Simulation summary

DFT (PBE) run on S8Sn3Zr (R-3m, No. 166), +0.8% [0001] uniaxial strain finished: lowest optical phonon at the zone centre (negative if imaginary) = -28.83 cm⁻¹
WC run on Pb5S2Se3 (Immm), at 0.5 GPa finished: calculated smallest direct gap = 0.302 eV
DFT (PBE) run on InLiTe2 (I4/mcm, No. 140) finished: density = 5.266 g/cm³, mean distance to the nearest neighbour = 2.996 Å, lattice constant a = 8.156 Å, lattice constant c = 7.147 Å, mean distance from the Li site to its 10 nearest neighbours = 3.482 Å [experiment: InLiTe2 (tetragonal, I-42d): density 4.87 g/cm³]
DFT (PBE) run on In3O6Y (R3, No. 146) finished: mean electron mass = 0.26 electron masses
WC run on BaClF (P4/nmm, No. 129), in the unit cell of SrFCl finished: calculated smallest direct gap = 4.864 eV
DFT (PBE) run on zinc-blende GaP (F-43m), -3% biaxial strain in the (001) plane, other dimensions held finished: mean distance to the nearest neighbour = 2.336 Å, shortest distance from P to its first shell of neighbours = 2.336 Å, longest distance from P to its first shell of neighbours = 2.336 Å
PBE+D3(BJ) run on In2SeS (Pm) finished: calculated band gap = 0.5 eV
r2SCAN meta-GGA run on Ga3N8Sc2Y3 (Cm, No. 8) finished: calculated smallest direct gap = 1.837 eV